crystal; symmetry; system; theory; remark; result
cobalt nickel phosphide Co3NiP4; Pm, no. 6; neutral missing phosphorus atom (next to 4 Co and 2 Ni), 32-atom cell; HSE06; -; density of states N(E) averaged over approximately E_F ± 0.4 eV 0.300 states/eV per atom
BiSb2GaTe6; Cm, no. 8; neutral missing tellurium atom (site 5 of 6), 30-atom cell; r2SCAN+rVV10; doubtful: the average over energy may be far from the value at the Fermi level itself, and can even change the other way; density of states N(E) averaged over approximately E_F ± 0.4 eV 0.242 states/eV per atom
ZnAl5S8; I-4m2; neutral S vacancy (next to 3 Al and 1 Zn), 28-atom cell; r2SCAN; -; density of states N(E) averaged over approximately E_F ± 0.4 eV 0.160 states/eV per atom
anti-ThCr2Si2-type La2BiO2; -; hydrogen incorporated on the oxygen sublattice, 1 in 10; HISS; doubtful: the cells may differ in a second way, such as a distortion that only some of them made, so their differences needn't come from the stated change; density of states N(E) averaged over approximately E_F ± 0.4 eV 0.085 states/eV per atom
Hf-Ir-Pt-Ni compound HfIrPtNi; Pmmm, no. 47; -; PBEsol; -; "density of states N(E) averaged over approximately E_F ± 0.4 eV 0.669 states/eV per atom; spin polarization around the Fermi energy -0.50 %; maximum spin magnetic moment on a single atom 0.013 μB"
Zn-Al compound Zn2Al3; P-3m1, no. 164; neutral zinc-on-aluminum antisite (next to 6 Al and 6 Zn), 35-atom cell; MVS; -; density of states N(E) averaged over approximately E_F ± 0.4 eV 0.346 states/eV per atom
Hf4SSe4Te3; P1, no. 1; neutral missing selenium atom (site 2 of 4), 24-atom cell; r2SCAN+D3(BJ); -; density of states N(E) averaged over approximately E_F ± 0.4 eV 0.310 states/eV per atom
TiMoSeTe3; P3m1, no. 156; neutral missing titanium atom (site 2 of 2), 36-atom cell; HSE06; -; density of states N(E) averaged over approximately E_F ± 0.4 eV 0.214 states/eV per atom
Ag4TeSe5; I4/m; Cl substituting for Se (next to 5 Ag and 1 Te), 1 in 15; mBEEF; -; density of states N(E) averaged over approximately E_F ± 0.4 eV 0.437 states/eV per atom
Mn4AlC2As; P-6m2, no. 187; -; AM05; -; "density of states N(E) averaged over approximately E_F ± 0.4 eV 0.665 states/eV per atom; spin polarization around the Fermi energy -16.21 %; maximum spin magnetic moment on a single atom 1.902 μB"
Au12CuIn3; Amm2; neutral In-on-Au antisite (site 3 of 7), 32-atom cell; PBEsol; -; density of states N(E) averaged over approximately E_F ± 0.4 eV 0.303 states/eV per atom
Pt4Se7Te; P3m1; Cl substituting for Se (site 1 of 7), 1 in 21; HSE06+D3(BJ); -; density of states N(E) averaged over approximately E_F ± 0.4 eV 0.215 states/eV per atom
Ti-Sn compound Ti2Sn; Cmcm, no. 63; antimony incorporated on the tin sublattice, 1 in 12; r2SCAN+D3(BJ)-ATM; -; density of states N(E) averaged over approximately E_F ± 0.4 eV 1.012 states/eV per atom
Au2Ag7; P-31m; Ni substituting for Au, 25% Ni; WC; -; density of states N(E) averaged over approximately E_F ± 0.4 eV 0.378 states/eV per atom
B2 VRu; Pm-3m; Lu substituting for V, 25% Lu; LDA; -; density of states N(E) averaged over approximately E_F ± 0.4 eV 1.253 states/eV per atom
Sc-Pd-Cu-Ga compound Sc4Pd2CuGa; R-3m, no. 166; neutral palladium-on-scandium antisite (8-fold site), 32-atom cell; HSE06; -; density of states N(E) averaged over approximately E_F ± 0.4 eV 0.488 states/eV per atom
strontium gold phosphide SrAuP; P-6m2, no. 187; barium incorporated on the strontium sublattice (site 1 of 2), 1 in 12; PBEsol; -; density of states N(E) averaged over approximately E_F ± 0.4 eV 0.206 states/eV per atom
TaSi2 (tantalum disilicide); P3112, no. 151; iron incorporated on the silicon sublattice, 1 in 18; r2SCAN+rVV10; -; "density of states N(E) averaged over approximately E_F ± 0.4 eV 0.291 states/eV per atom; spin polarization around the Fermi energy -9.24 %; cell spin magnetic moment 3.147 μB; maximum spin magnetic moment on a single atom 2.894 μB"
La5P4Sb; C2/m, no. 12; neutral missing phosphorus atom (site 1 of 2), 30-atom cell; HSE12s; -; density of states N(E) averaged over approximately E_F ± 0.4 eV 0.252 states/eV per atom
HfTaSnS6; P3m1; I substituting for S (site 3 of 6), 1 in 24; rVV10; -; density of states N(E) averaged over approximately E_F ± 0.4 eV 0.360 states/eV per atom
CuO (copper monoxide); P42/mmc, no. 131; silicon incorporated on the oxygen sublattice, 1 in 16; MGGAC; -; density of states N(E) averaged over approximately E_F ± 0.4 eV 0.508 states/eV per atom
NbPtS2TeSe; P1, no. 1; -; GAM; -; density of states N(E) averaged over approximately E_F ± 0.4 eV 0.500 states/eV per atom
Ba-Mg-Zn compound Ba3Mg4Zn4; I-42m, no. 121; strontium incorporated on the barium sublattice, 1 in 9; HISS; -; density of states N(E) averaged over approximately E_F ± 0.4 eV 0.685 states/eV per atom
calcium platinum palladium silicide Ca2Pt3PdSi4; C222, no. 21; antimony incorporated on the silicon sublattice (site 2 of 3), 1 in 12; OFR2; -; density of states N(E) averaged over approximately E_F ± 0.4 eV 0.435 states/eV per atom
Mg-In compound Mg5In; C2/m, no. 12; zinc incorporated on the magnesium sublattice (site 3 of 3), 1 in 45; r2SCAN+D3(BJ)-ATM; doubtful; density of states N(E) averaged over approximately E_F ± 0.4 eV 0.354 states/eV per atom
Hf-Ga-Al compound Hf2Ga2Al; P4/mbm, no. 127; neutral missing aluminum atom, 40-atom cell; PBEsol; -; density of states N(E) averaged over approximately E_F ± 0.4 eV 0.435 states/eV per atom
Mg-Ga compound Mg2Ga; P31m, no. 157; neutral missing magnesium atom (13-fold site), 54-atom cell; PBEsol; -; density of states N(E) averaged over approximately E_F ± 0.4 eV 0.360 states/eV per atom
hafnium titanium tin sulfide HfTi2SnS8; P2/m, no. 10; -; rev-vdW-DF2; -; density of states N(E) averaged over approximately E_F ± 0.4 eV 0.172 states/eV per atom
Sr-Tl compound Sr5Tl3; Fmmm, no. 69; gallium incorporated on the thallium sublattice (10-fold site), 1 in 12; r2SCAN; -; density of states N(E) averaged over approximately E_F ± 0.4 eV 1.024 states/eV per atom
Hf-Co compound HfCo5; F-43m, no. 216; copper incorporated on the cobalt sublattice (16-fold site), 1 in 20; PBEsol; -; "density of states N(E) averaged over approximately E_F ± 0.4 eV 1.337 states/eV per atom; spin polarization around the Fermi energy -63.70 %; cell spin magnetic moment 23.68 μB; maximum spin magnetic moment on a single atom 1.635 μB"
Nb-W-Al compound NbW6Al; C2/m, no. 12; -; r2SCAN+SOC; -; density of states N(E) averaged over approximately E_F ± 0.4 eV 0.519 states/eV per atom
Ge3Si11C2; P1, no. 1; -; HSE06; -; density of states N(E) averaged over approximately E_F ± 0.4 eV 0.052 states/eV per atom